{"compound": "C dangling bond (backed by three Si) with added OH near the interface of SiO2 on the polar faces of 4H-SiC", "system": "in the 4H-SiC, 1.0 Å away from interface 2 with SiO2, C face (000-1)", "method": "HISS", "remark": "one site in one model; shallow levels aren't counted; a lower structure may be missing", "charge state stable throughout the bandgap of 4H-SiC [e]": 0.00}
{"compound": "calcium–tantalum neutral-atom pair in isolation", "system": "in the lowest electronic state located", "method": "scalar-relativistic r2SCAN", "ΔE from the lowest to the next-lowest electronic configuration found at R = 1.1 Å [eV]": 0.50, "ΔE from the lowest to the next-lowest electronic configuration found at R = 1.2 Å [eV]": 0.73, "ΔE from the lowest to the next-lowest electronic configuration found at R = 1.3 Å [eV]": 0.20, "ΔE from the lowest to the next-lowest electronic configuration found at R = 1.4 Å [eV]": 0.19, "ΔE from the lowest to the next-lowest electronic configuration found at R = 1.5 Å [eV]": 0.26, "ΔE from the lowest to the next-lowest electronic configuration found at R = 1.6 Å [eV]": 0.06}
{"compound": "amorphous SiO2 with 4.1 Si-CH3 per nm²", "system": "C atom (in C6H10; bonded to 3 H and C; one of 2 alike) of reacted 3-hexyne (turned into C7H13 (with CH3 from the slab, on Si)), coverage 0.69 per nm²", "method": "PBEsol ΔSCF on r2SCAN+rVV10 geometries", "remark": "its lab check passed, but had no case like this; one small patch, and a learned potential made the glass; other products may be lower", "C 1s BE (vs. E_vac of the adsorbate-free surface, one-point calibration to experiment) [eV]": 289.31}
{"compound": "the gas-phase reaction ZnH(OH) → Zn + H2O", "method": "PBE0-D3(BJ)", "remark": "not checked against measurements", "reaction enthalpy at 298 K [kJ mol⁻¹]": 25.6, "entropy of reaction, ΔS_rxn (T = 298 K, P = 1 bar) [J/(mol K)]": 99}
{"compound": "the reaction Ti(CH3CH(CH3)O)4* → Ti(CH3CH(CH3)O)3(CH3C(CH3)O)* + H* on Si-terminated C54-TiSi2(111)", "method": "harmonic transition-state theory on r2SCAN+rVV10//rev-vdW-DF2", "remark": "the same calculation in rev-vdW-DF2 missed its lab check on barriers; DFT didn't follow the whole path", "log10 k_fwd (s⁻¹) at 200 °C": 2.3, "log10 k_fwd (s⁻¹) at 300 °C": 4.1, "log10 k_fwd (s⁻¹) at 400 °C": 5.4, "log10 of the reverse rate coefficient in s⁻¹ per surface site at 300 °C, for unit coverages of the reacting species": 9.3, "log₁₀ of the surface reaction probability per collision from the gas phase at 300 °C": -0.4}
{"compound": "Ti-doped polar orthorhombic ZrO2 (Pca2₁) with Ti on 12.5% of cation sites", "system": "(111) film, biaxial strain ε = 0%, one quasi-random cation arrangement in a Zr28Ti4O64 cell", "method": "r2SCAN+rVV10", "effective number of nearest neighbors of Ti": 5.8, "average bond length of Ti [angstrom]": 2.003, "effective number of nearest neighbors of Zr": 6.7, "average bond length of Zr [angstrom]": 2.139, "effective number of nearest neighbors of O": 3.3, "average bond length of O [angstrom]": 2.117}
{"compound": "B(OH)2–NHSiH3 + H2O (aqueous B–N cleavage assisted by H3PO4, SiBN cluster model)", "system": "3 extra explicit H2O, [etchant] = 1 M, associative pathway", "method": "PBE0-D3(BJ)/SMD//B3LYP-D4", "remark": "this method missed its lab check", "ΔG‡ at 25 °C (maximum rise in G from the reactants or any prior minimum) [kJ mol⁻¹]": 59.8, "lg(k/s⁻¹) per bond from Eyring theory at 25 °C and c(etchant) = 1 mol/L": 2.3}
{"compound": "ALD surface step MoOCl4* + Zn* → MoOCl3* + ZnCl* on Mo(110) with 14.3 nm⁻² of preadsorbed Zn", "system": "simulation cell of 1.12 nm² in the surface plane", "method": "harmonic transition-state theory on RPBE//rev-vdW-DF2", "remark": "the barrier may be too low, as DFT didn't follow the whole path; DFT didn't follow the whole path; may be too fast, as any rise to the separated fragments isn't counted", "log10 of the site-normalized forward rate constant in s⁻¹ at unit coverages, 200 °C": 10.9, "log10 of the site-normalized forward rate constant in s⁻¹ at unit coverages, 300 °C": 11.2, "log10 of the site-normalized forward rate constant in s⁻¹ at unit coverages, 400 °C": 11.5}
{"compound": "amorphous InGaZnO4 generated with a cooling rate of 3 K/ps", "system": "O atom (bonded to 1 Ga and 2 Zn at 1.80 to 1.91 Å), defect-free, melt-quenched sample 2", "method": "r²SCAN", "remark": "such values missed their lab check; a learned potential made the glass", "C_Q(¹⁷O) [MHz]": 5.69, "quadrupolar asymmetry": 0.33}
{"compound": "gas-phase reaction SeHCl → Se + HCl", "method": "PBE0-D3(BJ)//ωB97M-V", "remark": "not checked against measurements; the products need a change of spin", "ΔH‡_298K for a single step [kJ mol⁻¹]": 195.8}
{"compound": "a-In-Zn-O (cation ratio In:Zn = 1:5)", "system": "Zn atom (bonded to 3 O and 1 H; to 4 O without the defect; 1.76 Å from the defect) at an O vacancy holding one H (charge -1; as H on metal; the missing O was bonded to 4 Zn; nearest metals Zn at 1.8 Å, Zn at 1.9 Å, Zn at 2.4 Å, Zn at 2.6 Å and Zn at 3.2 Å)", "method": "HSE06 on r2SCAN geometries", "remark": "such values missed their lab check; a learned potential made the glass; it may ionize in a larger cell; metals trap two of the electrons, and in HSE06 such forms are almost never as stable as charge +1", "electric quadrupole interaction constant C_Q(⁶⁷Zn) [MHz]": -14.2}
{"compound": "dissociative electron attachment to gas-phase C2F3Br yielding F⁻ and CFBrCF", "system": "parent molecule: bromotrifluoroethylene", "method": "CCSD(T)//ωB97X-D3(BJ)", "remark": "not checked against measurements", "0 K thermochemical threshold energy [eV]": 2.04}
{"compound": "amorphous multicomponent oxide with In, Ga and Zn cations in a mole ratio of 4:1:1", "system": "In atom (bonded to 5 O and 1 H; to 6 O without the defect; 2.18 Å from the defect) at an O vacancy holding two H (charge 0; as two H on metals; the missing O was bonded to 3 In and 1 Ga; nearest metals In at 2.2 Å, In at 2.2 Å, In at 2.2 Å, Ga at 2.3 Å and In at 3.1 Å)", "method": "r²SCAN", "remark": "such values missed their lab check, which had only other elements; a learned potential made the glass", "C_Q(¹¹⁵In) [MHz]": 131, "quadrupolar asymmetry": 0.89}
{"compound": "aqueous-phase hydrolysis by H2O of the Si–O bond of the SiO_xN_y model cluster Si(NHSiH3)2(OH)-OSiH3", "system": "in neat water with 3 additional explicit waters, associative route", "method": "LC-ωPBE-D3(BJ)/SMD//B3LYP-D4", "remark": "this method missed its lab check", "ΔG‡ at 25 °C (maximum rise in G from the reactants or any prior minimum) [kJ mol⁻¹]": 85.0, "common logarithm of the transition-state theory (TST) rate per bond per second in pure water at 25 °C": -2.1}
{"compound": "first intermediate of Si-N bond cleavage by H2SO4 in the silicon nitride cluster model Si(NHSiH3)2(OH)-NHSiH3 in water", "system": "3 further explicit waters, etchant at 1 mol/L, its parts already together, associative path; at this point: adduct", "method": "ωB97M-V/SMD//B3LYP-D4", "Si(central)–N(leaving) Wiberg index": 0.70, "intrinsic atomic orbital (IAO) charge on the Si center [e]": 1.74, "IAO charge q(N) of the leaving atom [e]": -1.14}
{"compound": "La3B2N4", "space_group": "Immm, no. 71", "system": "c > b > a", "method": "r²SCAN", "lattice parameter a [angstrom]": 3.632, "cell parameter along the b axis [angstrom]": 6.421, "lattice parameter c [angstrom]": 11.000}
{"compound": "amorphous In-Ga-Zn oxide (In:Ga:Zn = 4:2:3)", "system": "Ga atom (bonded to 4 O; 2.49 Å from the defect) at interstitial H (charge -1; as H on metal; nearest metals Zn at 1.6 Å, Zn at 2.0 Å, Ga at 2.5 Å, In at 3.2 Å and In at 3.2 Å)", "method": "r²SCAN", "remark": "not checked against measurements; a learned potential made the glass; usually not the lowest form at this charge; without the cell's charged background, about 0.2 eV higher per unit of positive charge; with the core hole its sign may differ", "initial-state ΔBE(Ga 1s) vs. the Ga mean in the defect-free film [eV]": -0.10, "change in the atom's initial-state Ga 1s binding energy on introducing the defect [eV]": -0.24}
{"compound": "bare (0001) face of cobalt", "system": "full inhibitor layer of acetic acid (bound by AcOH → C2H3O2* + ½ H2), surface cell area 1.47 nm², 6.8 molecules nm⁻²", "method": "rev-vdW-DF2//r2SCAN+rVV10", "remark": "r2SCAN+rVV10 missed its lab check on layers' densities and losses", "mean ΔE_rxn per molecule [eV]": -0.89, "ΔE_rxn for re-adsorbing the most weakly bound molecule [eV]": -0.66}
{"compound": "the aqueous equilibrium [NbOF3(H2O)2] ⇌ [NbOF3(OH)(H2O)]⁻ + H⁺", "method": "LC-ωPBE-D3(BJ)/SMD//B3LYP-D4 with no outer waters and a literature proton hydration energy", "remark": "the same calculation in ωB97M-V/SMD missed its lab check; the method's mean absolute error on like measurements is 4.1 log units", "negative base-10 logarithm of the acid dissociation constant at 25 °C": 1.8}
{"compound": "gaseous NiBr2", "system": "name: nickel dibromide", "method": "CCSD(T)//ωB97X-D3(BJ)", "remark": "not checked against measurements; a ground state's spin is unsure", "adiabatic ionisation energy to the rearranged cation [eV]": 10.74}
{"compound": "an O vacancy near the interface of amorphous Hf0.5Zr0.5O2 on amorphous SiO2", "system": "2.7 Å into the amorphous Hf0.5Zr0.5O2 from interface 1, at a site bonded to 2 Hf + 1 Zr", "method": "HSE06", "remark": "one site in one model; this method missed its lab check", "isotropic HFCC (177Hf) of the atom with the largest spin population, charge state +1 [MHz]": 88.6}
{"compound": "an isolated pair of neutral As and Sn atoms", "system": "lowest electronic state found, relative to the separate atoms", "method": "scalar-relativistic PBE0", "remark": "not checked against measurements", "V(r = 2.2 Å) [eV]": -2.151}
{"compound": "elementary step Si3H8* → SiH3SiHSiH3* + H* on the Si-terminated (210) surface of TiSi (cell with b < c < a)", "method": "optB88-vdW//rev-vdW-DF2", "remark": "the same calculation in rev-vdW-DF2 missed its lab check; it probably has a faster way to split", "transition-state energy referenced to the vapour-phase reactant [eV]": -1.56}
{"compound": "the gas-phase reaction TaBr5 + HF → TaFBr4 + HBr", "method": "transition-state theory on CCSD(T)//PBE0-D3(BJ)", "remark": "not checked against measurements; the reactants first form a complex; the barrier from the reactants' complex may be much higher", "log10 of the pseudo-first-order rate coefficient (s⁻¹) at 200 °C under 100 Pa of the co-reactant": 2.2, "log10 of the pseudo-first-order rate coefficient (s⁻¹) at 300 °C under 100 Pa of the co-reactant": 2.3, "log10 of the pseudo-first-order rate coefficient (s⁻¹) at 400 °C under 100 Pa of the co-reactant": 2.4}